{"formula": "Ta(NH₂)I* → TaI* + NH₂* on the N-terminated ε-TaN(101̄1) surface", "xc": "rev-vdW-DF2", "Ta-N bond length in the transition state (breaking bond) [Å]": 3.13, "imaginary frequency of the transition state (magnitude, rigid slab) [cm^-1]": 114, "net atomic Bader charges summed over the adsorbate in the transition state [e]": 0.21, "change in forward activation energy on including zero-point energy [eV]": -0.03}